First-principles data

The reaction O-[C3H9Si]* + Y(MeCp)3 → O-Y(MeCp)2* + [C3H9Si]MeCp (Y(MeCp)3 = tris(methylcyclopentadienyl)yttrium) at a full inhibitor layer of (dimethylamino)trimethylsilane (bound by SiMe3(NMe2) + H* → SiC3H9* + C2H7N; 2.8 per nm²), less one molecule per cell, on amorphous SiO2 with 4.1 OH per nm² (1.45 nm² cell, gas at 10 Pa) was studied in transition-state theory on HSE06-D3(BJ)//r²SCAN+rVV10 (remark: not checked against measurements; a higher saddle may lie on the way; from a constrained structure, not a true saddle; one patch of a glass that a learned potential made; the slab has a lower form; with estimated vibrations), where its log10 of the forward rate constant from the adsorbed state (s⁻¹) at 250 °C equals -23.4. Within r²SCAN+rVV10, the reaction O-H* + Hf(MeCp)2Me(OMe) → O-Hf(MeCp)2(OMe)* + CH4 (Hf(MeCp)2Me(OMe) = methoxo(methyl)bis(methylcyclopentadienyl)hafnium) at a full inhibitor layer of ethanol (bound by EtOH + OH* → C2H5O* + H2O; 5.9 per nm²), less one molecule per cell, on a-HfO2 slab with 6.7 surface OH per nm² (lateral cell area: 1.19 nm²) (remark: not checked against measurements; a spectator ligand has slipped on or left its metal; one patch of a glass that a learned potential made) is found to have an ETS relative to the separated reactants of 1.60 eV, an activation energy from the adsorbed state of 2.56 eV, an inhibitor-induced shift in transition-state energy (inhibited minus uninhibited surface, each at its best site) of 2.23 eV, a ΔE, separated reactants → adsorbed products of -0.27 eV and a reaction energy between isolated reactants and isolated products of -0.33 eV. Within r²SCAN+rVV10, the reaction [C6H6N]H* + Hf(NMe2)4 → [C6H6N]Hf(NMe2)3* + HNMe2 (Hf(NMe2)4 = tetrakis(dimethylamido)hafnium) at a full inhibitor layer of aniline (bound by aniline → aniline*; 0.9 per nm²) on a-Al2O3 surface covered with fluorine at 7.2 atoms/nm² (lateral cell area: 1.11 nm²) (remark: not checked against measurements; one patch of a glass that a learned potential made; the slab has a lower form) is found to have a ΔE, separated reactants → adsorbed products of -1.59 eV and a reaction energy between isolated reactants and isolated products of -0.67 eV. The reaction MoF6 → MoF5* + F* at a full inhibitor layer of butylphosphonic acid (bound by BuPO3H2 → PC4H10O3* + ½ H2; 5.4 per nm²) on clean (110) surface of tungsten (1.48 nm² slab cell, gas phase at 10 Pa) was studied in transition-state theory on rev-vdW-DF2//r²SCAN+rVV10 (remark: not checked against measurements; each molecule is taken to wait as the bound ion; from a constrained structure, not a true saddle; the adsorbed precursor is ionized, so this holds only at about one per cell; the inhibitors move aside, over an unknown barrier; the product can fall back, so it assumes a further step that takes 1 s; the top may be a constrained point on the way into the layer; with estimated vibrations), where its log10 of the net turnover frequency in s⁻¹ at 250 °C, neglecting competing reactions equals -17.7, its log10 of the net turnover frequency in s⁻¹ at 400 °C, neglecting competing reactions equals -14.1 and its log10 of the net turnover frequency in s⁻¹ at 550 °C, neglecting competing reactions equals -13.3.